Calculated properties

Q: What does DFT-r2SCAN give for AlZnCo$_2$ (Fm$\bar{3}$m)?
A: The largest atomic moment is 0.70 μB, the magnetisation is 0.00 T, the size of the spin polarisation at Fermi level is 0.00 % and the lead of parallel spins over the best other order is -17 meV per magnetic atom.

Task: estimate the DFT-r2SCAN result for Tc$_4$Ti$_6$Sr$_{15}$O$_{35}$ (Immm).
Answer: largest atomic moment 1.45 μB, magnetisation 0.00 T and lead of parallel spins over the best other order -348 meV per magnetic atom

Task: estimate the DFT-r2SCAN result for Sc$_3$SrAs$_3$ (P2$_1$/m) (remark: the magnetic order is undecided).
Answer: largest atomic moment 0.09 μB, magnetisation 0.06 T and size of the spin polarisation at Fermi level 23 %

Task: estimate the DFT-r2SCAN result for MnScB$_4$ (Pbam).
Answer: largest atomic moment 1.77 μB, magnetisation 0.00 T, size of the spin polarisation at Fermi level 0.00 % and lead of parallel spins over the best other order -12 meV per magnetic atom